Simulation summary

ωB97X-D3(BJ) predicts that gaseous AlBr3(C2H4)⁺ (doublet, cation of: tribromo(ethylene)aluminium) has a distance from the Al centre to the nearest ligand Br atom of 2.191 angstrom, a longest Al(center)–Br(ligand) distance of 2.317 angstrom, a distance from the Al centre to the nearest ligand C atom of 2.364 angstrom, a longest Al(center)–C(ligand) distance of 2.371 angstrom, a min ∠Br-Al-Br of 77 degrees and a largest bromine–aluminum–bromine bond angle of 126 degrees.
a collision-limit estimate on CCSD(T)//PBE0-D3(BJ) with Lindemann falloff predicts that the gas-phase reaction Al(CH3)ClF → Al(CH3)Cl + F (remark: not checked against measurements) has a log₁₀ kub (s⁻¹), upper bound at T = 300 °C and p(N2) = 100 Pa of -43.1.
rev-vdW-DF2//r2SCAN+rVV10 predicts that the removal of one surface atom as SiF3(g) on Si0.5Ge0.5(100)-(2×1) with one H per dimer atom, after F substitution of 6.5 H per nm² (A = 1.23 nm² per surface cell) (remark: not checked against measurements; a rebuilt layer, which a real surface needn't reach; an upper bound; one random arrangement of the alloy) has an energy required for removal at the least strongly held site found, any ligands being taken from the surface of 2.82 eV.
r2SCAN predicts that O vacancy near the amorphous HfO2/amorphous InGaZn4O7 interface (site with 1 Ga, 1 Hf and 1 Zn neighbors in amorphous InGaZn4O7, 0.6 Å away from interface 1) (remark: one site in one model; one charge is only metastable; the glass itself may hold the carrier; a nearby site is lower; a lower state of another sort isn't counted; includes a wider rearrangement of the stack; not converged with the cell's size; a lower structure may be missing; the same calculation in HSE06 missed its lab check) has a thermodynamic transition level ε(+2/0) relative to the valence band maximum of amorphous InGaZn4O7 of 1.98 eV.
HSE06 gives interstitial H near the interface of pseudomorphic Si on Si0.75Ge0.25(001) (1.3 Å into the Si from interface 1, bonded to 2 Si at charge +1, bonded to 1 Si at charge -1) (remark: one site in one model; this method missed its lab check) a U_eff (q = 0) of -0.24 eV.
r2SCAN + T-matrix and Boltzmann transport gives Bi on Ga's site in zinc-blende GaAs (F-43m) (neutral) (remark: this method missed its lab check) a lattice thermal conductivity κL (300 K, 1e17 defects/cm³) of 42.3 W m-1 K-1, a phononic thermal conductivity at 300 K with 1 × 10¹⁸ defects per cubic centimeter of 40.4 W m-1 K-1, a κph (T = 300 K, n_def = 1 × 10¹⁹ cm⁻³) of 33.0 W m-1 K-1, a κ_latt(300 K) at a defect concentration of 1×10²⁰ cm⁻³ of 18.6 W m-1 K-1 and a lattice thermal conductivity at 300 K for a defect concentration of 1 × 10²¹ cm⁻³ of 6.69 W m-1 K-1.
r2SCAN gives heavily doped Si (Fd-3m) with Sn substituting for 1.56% of the host atoms (7.7×10²⁰ cm⁻³) (neutral dopants on a regular lattice, r2SCAN cell of the dopant-free crystal) a mean lattice strain Δa/a on cell relaxation of 0.311 % and a solute lattice expansion coefficient (linear strain per solute number density) of 4.01 Å^3.
In the lab, CdS (P63mc) shows a defect level above the valence band of 260 meV, or 0.26 eV (for Ag, acceptor). HSE06 gives Ag on Cd's site in zinc-blende CdS (F-43m) (remark: less sure for a partly filled d or f shell; a lower state may be missing) an acceptor ionization energy (-1/0) of 0.56 eV and a charge-state transition level (-1/0) under the CBM of 1.55 eV.